First-principles data

| formula | symmetry | functional | lowest photon energy with direct absorption coefficient α<sub>dir</sub> ≥ 1 μm⁻¹ [eV] | calculated absorption onset relative to the band gap [eV] | lowest photon energy with direct absorption coefficient α<sub>dir</sub> ≥ 10 μm⁻¹ [eV] | direct optical absorption coefficient α at λ = 589 nm [per μm] | limiting efficiency of a 0.5-micrometre-thick solar cell based on the direct absorption spectrum [%] |
|---|---|---|---|---|---|---|---|
| Bi2ClF5 | Immm | r2SCAN shifted to the HSE06 gap | 5.25 | 0.26 | 5.35 | 0.00 | 0.0 |
| CsNaPaCl<sub>6</sub> | P-31c | r2SCAN+rVV10 shifted to the HSE06 gap | 4.93 | 1.45 | 5.14 | 0.00 | 0.1 |
| CsB3H8 | Cmcm | r2SCAN shifted to the HSE06 gap | 7.42 | 0.27 | 7.52 | 0.00 | 0.0 |
| La<sub>2</sub>(CN<sub>2</sub>)<sub>3</sub> | R-3c | r2SCAN shifted to the HSE06 gap | 5.07 | 0.12 | 5.17 | 0.00 | 0.0 |
| Tl<sub>3</sub>YI<sub>6</sub> | C2 | r2SCAN shifted to the HSE06 gap+SOC | 3.17 | 0.29 | 3.41 | 0.00 | 2.9 |
| LaAcS<sub>4</sub> | Cm | r2SCAN+rVV10 shifted to the HSE06 gap | 3.57 | 0.61 | 3.64 | 0.00 | 0.8 |
| AgCuF<sub>3</sub> | P2<sub>1</sub>/c | r2SCAN shifted to the HSE06 gap | 3.33 | 0.02 | 3.45 | 0.00 | 2.1 |
| TlAtCl<sub>4</sub> | Fddd | r2SCAN+rVV10 shifted to the HSE06 gap | 2.99 | 0.38 | 4.07 | 0.00 | 3.8 |
| C<sub>14</sub>H<sub>10</sub>ClNO<sub>6</sub> | P-1 | r2SCAN+rVV10 shifted to the HSE06 gap | 4.18 | 0.02 | 4.23 | 0.00 | 0.0 |
| C9H14AgN5S3 | P63/m, no. 176 | r2SCAN+rVV10 shifted to the HSE06 gap | 4.57 | 0.25 | 5.07 | 0.00 | 0.0 |
| Ca<sub>2</sub>ZrSi<sub>4</sub>O<sub>12</sub> | P2<sub>1</sub>/m | r2SCAN shifted to the HSE06 gap | 7.04 | 0.30 | 7.20 | 0.00 | 0.0 |
| Rb<sub>2</sub>CdBr<sub>4</sub> | P2<sub>1</sub>/m | r2SCAN+rVV10 shifted to the HSE06 gap | 4.44 | 0.07 | 5.15 | 0.00 | 0.0 |
| Sc2S3 | R-3c | r2SCAN shifted to the HSE06 gap | 2.85 | 0.26 | 3.10 | 0.00 | 5.8 |
| Na<sub>2</sub>Ti<sub>3</sub>O<sub>7</sub> | P2<sub>1</sub>/m | r2SCAN shifted to the HSE06 gap | 4.85 | 0.03 | 5.14 | 0.00 | 0.0 |
| C<sub>10</sub>H<sub>9</sub>CuN<sub>3</sub>O<sub>6</sub>PV | P-1 | r2SCAN+rVV10 shifted to the HSE06 gap | 3.72 | 0.97 | 4.50 | 0.00 | 2.0 |
| PbPuV2O8 | C2/m | r2SCAN shifted to the HSE06 gap | 2.88 | 0.08 | 4.61 | 0.00 | 4.3 |
| Ba<sub>3</sub>InSe<sub>4</sub>Cl | I4/mcm | r2SCAN+rVV10 shifted to the HSE06 gap | 3.71 | 0.41 | 3.92 | 0.00 | 0.5 |
| Rb<sub>3</sub>CaSn<sub>2</sub>Cl<sub>9</sub> | P-3m1 | r2SCAN+rVV10 shifted to the HSE06 gap | 3.16 | 0.08 | 3.44 | 0.00 | 3.1 |
| Mg<sub>3</sub>Nb<sub>2</sub>O<sub>8</sub> | Cmce | r2SCAN shifted to the HSE06 gap | 6.30 | 0.19 | 6.43 | 0.00 | 0.0 |
| (NH<sub>4</sub>)<sub>2</sub>Mn(H<sub>2</sub>P<sub>2</sub>O<sub>7</sub>)<sub>2</sub>·2H<sub>2</sub>O | P-1 | r2SCAN+U+rVV10 shifted to the HSE06 gap | 7.17 | 1.94 | 8.68 | 0.00 | 0.0 |
| K2TiSi3O9 | P63/m | r2SCAN shifted to the HSE06 gap | 5.27 | 0.08 | 5.42 | 0.00 | 0.0 |
| RbHgCl3 | C2/m | r2SCAN+rVV10 shifted to the HSE06 gap | 4.09 | 0.04 | 4.56 | 0.00 | 0.0 |
| CsRb<sub>2</sub>K<sub>2</sub>ReO<sub>6</sub> | C2/m | r2SCAN shifted to the HSE06 gap | 3.96 | 0.29 | 4.21 | 0.00 | 0.1 |
| Li<sub>2</sub>SrSnO<sub>4</sub> | I-42m | r2SCAN shifted to the HSE06 gap | 4.53 | 0.01 | 4.90 | 0.00 | 0.0 |
| FrHPO<sub>3</sub>F | P-1 | r2SCAN shifted to the HSE06 gap | 7.53 | 0.81 | 8.98 | 0.00 | 0.0 |
| SrBe<sub>2</sub>(PO<sub>4</sub>)<sub>2</sub> | P2<sub>1</sub>/c | r2SCAN shifted to the HSE06 gap | 8.84 | 1.11 | 9.34 | 0.00 | 0.0 |
| Li2PuF6 | P-31m | r2SCAN shifted to the HSE06 gap | 3.88 | 0.07 | 7.03 | 0.00 | 0.1 |
| Cu2Mn3O8 | C2/m | r2SCAN+U shifted to the HSE06 gap | 3.08 | 0.21 | 3.72 | 0.00 | 3.5 |
| BaCo(SeO<sub>3</sub>)<sub>2</sub> | Pnma | r2SCAN+U shifted to the HSE06 gap | 4.64 | 0.20 | 5.51 | 0.00 | 0.0 |
| CaCu2Si8O20 | P-421c | r2SCAN shifted to the HSE06 gap | 3.32 | 0.00 | 3.37 | 0.00 | 2.1 |
| Ba<sub>2</sub>GeBr<sub>6</sub> | P2<sub>1</sub>/c | r2SCAN+rVV10 shifted to the HSE06 gap | 4.06 | 0.24 | 4.26 | 0.00 | 0.0 |
| CoTa2O6 | P321 | r2SCAN+U shifted to the HSE06 gap | 4.05 | 0.16 | 4.32 | 0.00 | 0.0 |